crystal & space group & method & remark & formation energy from the elements [eV/atom] & experiment \\
\hline
CoFCl & P2$_{1}$/m, #11 & rVV10 & - & -1.28 & - \\
BaO6Cl2 & Fdd2 & HSE06 & doubtful & -0.76 & BaO6Cl2 (phase not stated): formation enthalpy -181.7 kcal/mol (298 K) \\
ScPb2BiO6 & P21/c & PBEsol & - & -1.67 & - \\
Sr$_{2}$Ni$_{3}$Pd$_{3}$Sn & P1, #1 & r²SCAN+rVV10 & - & -0.27 & - \\
La2SeSO2 & Cmc21 & r2SCAN & doubtful: it includes the strain energy of another functional's geometry & -2.91 & - \\
In$_{5}$Ga$_{2}$P$_{6}$As & Cm, #8 & MACE-MPA-0 (machine-learned potential) & - & -0.27 & - \\
CsCl-type BeCu & - & r²SCAN+D4 & doubtful: it includes the strain energy of another functional's geometry & -0.10 & - \\
Cd2ZnSeTe2 & I-4m2 & r2SCAN & - & -0.62 & - \\